Ba₄HfSn₃O₁₂ (space group Im3̄m, no. 229) / SevenNet-0 (machine-learned potential) / bulk modulus: 143 GPa
Cd₃F₂Br₄ (space group I4/mmm, no. 139) / r2SCAN / bulk modulus: 31 GPa
Ti₃Zn₅ (space group P4/mmm, no. 123) / PET-OMat-S (machine-learned potential) / bulk modulus: 98 GPa
GeS (space group R3m, no. 160) / PBE / bulk modulus: 38 GPa [measured: GeS (alpha-SnS type, Pnma): bulk modulus = 40.7 GPa]